CrSeI (P21/m, no. 11); LDA (VWN); maximum local spin moment: 2.862 μB
TiMnSb (Pnma, no. 62), (010)-oriented surface, t_film = 3.8 Å; MACE-MPA-0 (machine-learned potential); surface energy γ: 1.1 J m-2
W2SSe2Te (P3m1, no. 156), substitutional As impurity at the Se site (site 2 of 2), on 1 of 8 sublattice sites; r²SCAN+D3(BJ); ΔE_sub: 1.3 eV
Mn6FeGaN2 (Fm-3m, no. 225), neutral Ga vacancy defect, supercell size: 40 atoms; PBEsol (remark: doubtful); average DOS within approximately ±0.4 eV of the Fermi level: 0.998 states/eV per atom; near-E_F spin polarization: -6.92 %; total spin magnetic moment of the cell: 4.023 μB; maximum local spin moment: 2.642 μB
Hf8C3N3S2 (P-3m1, no. 164), neutral Hf vacancy defect (next to 6 N), 48-atom supercell, elemental reference states; SevenNet-0 (machine-learned potential); defect formation enthalpy ΔH_f: 2.3 eV
TlAsTe2 (R3m, no. 160), neutral Te on the Tl site, 28-atom supercell, elemental reference states; WC (remark: doubtful: it includes the strain energy of another functional's geometry); defect formation enthalpy ΔH_f: 0.9 eV
Y3PdZn3Si2 (P-62m, no. 189), (10-10)-oriented surface, t_film = 5.9 Å; r²SCAN+SOC; surface energy γ: 1.5 J m-2
ZrIr (Cmcm, no. 63), (001)-oriented surface, t_film = 4.3 Å; r²SCAN+SOC; average DOS within approximately ±0.2 eV of the Fermi level: 0.636 states/eV per atom
YIr4Ga6 (I-42m, no. 121); PET-OMAD-S (machine-learned potential) (remark: without LO-TO splitting); top zone-centre optical mode: 283 cm⁻¹
SrTaIr (P4/nmm, no. 129); PBEsol; B_0: 65 GPa
Mg3Ga (R-3m, no. 166), neutral Ga vacancy defect (site 2 of 2), supercell size: 32 atoms; PBEsol; average DOS within approximately ±0.4 eV of the Fermi level: 0.380 states/eV per atom
PtTe2 (P-3m1), Fe substituting for Pt, 1 in 9; SG4 (remark: doubtful: it relaxed to a cell whose proportions differ from the given one's by over 8%); average DOS within approximately ±0.4 eV of the Fermi level: 0.376 states/eV per atom
CoPtF6 (R-3, no. 148), substitutional Ga impurity at the Co site, on 1 of 4 sublattice sites; PBEsol; ΔE_sub: -2.2 eV
Ti6N2O (P-31m, no. 162), (10-10)-oriented surface, t_film = 4.5 Å; HISS; workfunction: 3.3 eV
V6CrGe (Pm-3, no. 200), neutral vanadium on the Cr site, supercell size: 32 atoms; r²SCAN+rVV10; average DOS within approximately ±0.4 eV of the Fermi level: 0.892 states/eV per atom
fluorite-type CoSi2 (Fm-3m, no. 225), substitutional Cd impurity at the Si site, with 6.25% cadmium; r2SCAN; lattice parameter along the a axis: 5.373 Å; avg. dopant–NN distance (4 neighbors): 2.446 Å; volume change per atom: 3.333 %
Ti2TaW3N6 (Pmm2, no. 25); PBEsol; average DOS within approximately ±0.4 eV of the Fermi level: 0.214 states/eV per atom
chalcopyrite CuInSe2 (I-42d); HSE06; calculated widest band gap in the vicinity of the Fermi level: 0.762 eV; calculated energy separation between the highest filled and lowest empty states: 0.762 eV; vs measured: band gap 1.04 eV (chalcopyrite, 300 K)
Ti5Ir6Zn (Immm, no. 71), (001)-oriented surface, t_film = 12.3 Å; HSE12s; workfunction: 4.7 eV
6H-ZnS (P63mc), Ta substituting for Zn (site 3 of 3), 1 in 18; PBEsol (remark: doubtful: the moment doesn't fit the electron count, so bands are partly filled on this k-mesh); total spin magnetic moment of the cell: 1.501 μB; maximum local spin moment: 0.796 μB
Ni2B (I4/mcm, no. 140), substitutional Hf impurity at the Ni site, on 1 of 16 sublattice sites; r2SCAN; average DOS within approximately ±0.4 eV of the Fermi level: 0.496 states/eV per atom
Ca3N2 (C2/m), (100) surface, 12.1 Å film; PBEsol; ionization potential: 2.6 eV
Sr5Ge3 (I4/mcm, no. 140), substitutional As impurity at the Ge site (9-fold site), on 1 of 12 sublattice sites; HSE06; ΔE_sub: -1.4 eV
RuPt2Ni2Al5 (P4mm, no. 99), neutral Pt vacancy defect (next to 8 Al, 1 Ni, 4 Pt and 1 Ru), supercell size: 40 atoms; r2SCAN; mean outward relaxation of the nearest neighbours around the defect: -0.034 Å; largest atomic shift in the host crystal: 0.079 Å